Simulation summary

Task: estimate the GGA-PBEsol result for rhombohedral PtRu (R-3m, No. 166) (under +1% of biaxial strain in the (0001) plane ({111} on the underlying cubic axes)).
Answer: lattice constant a 2.746 Å and lattice constant c 13.19 Å

Q: What does r²SCAN+rVV10 give for a (0 1 0) slab of orthorhombic AuPdSn8 (C222, No. 21) (17.3 Å film)?
A: The surface energy is 0.60 J/m².

Q: What does LDA give for a (10-10) slab of wurtzite magnesium sulfide (P63mc, No. 186) (10.5 Å film)?
A: The surface energy is 0.67 J/m².

Q: What does PET-OMat-S (machine-learned potential) give for monoclinic Cr2N5Ti3 (C2/m, No. 12)?
A: The volume is 9.3 Å³ per atom.

Task: estimate the LDA result for a two-dimensional (2D) nanosheet of monoclinic arsenic trioxide (As2O3) (P21/c, No. 14) (2 layers).
Answer: electron affinity 2.55 eV

Task: estimate the LDA result for a neutral O monovacancy (V_O) (site 2 of 4) in tetragonal GeHf4O16SiTi2 (P-4m2, No. 115) (24-atom cell).
Answer: calculated widest gap near the Fermi level 2.857 eV and calculated gap between filled and empty levels 0.840 eV

Task: estimate the GGA-PBE result for a (1 0 0) slab of orthorhombic CGeSi2 (Pmn21, No. 31) (5.0 Å film).
Answer: density of states within about 0.2 eV of the Fermi level 0.330 states/eV per atom

Q: What does vdW-DF-cx give for a (1 0 0) slab of tetragonal CNTi4 (I-4m2, No. 119) (6.2 Å film)?
A: The work function is 3.13 eV.